When Sr2MnP2 (Ibam) is calculated with GGA-PBE, the calculated density is 3.89 g/cm3, the formation energy ΔE_cp relative to the most competing phases is 2 meV/atom and the cohesive energy (E_coh) is 3.74 eV per atom.
When Ca2EuPt3P3 (P-62m) is calculated with GGA-PBE, the calculated density is 8.21 g/cm3, the formation energy ΔE_cp relative to the most competing phases is 18 meV/atom, the cohesive energy (E_coh) is 4.81 eV per atom and the Fermi-level density of states is 0.66 per eV per atom.
We ran GGA-PBE on YbCu4In (F-43m) and found that its calculated density is 9.45 g/cm3, its formation energy ΔE_cp relative to the most competing phases is -23 meV/atom, its cohesive energy (E_coh) is 3.24 eV per atom and its Fermi-level density of states is 0.66 per eV per atom.
When MnAsO4 (manganese(III) arsenate) (Cmcm) is calculated with r²SCAN, the calculated density is 4.63 g/cm3 and the cohesive energy (E_coh) is 4.54 eV per atom.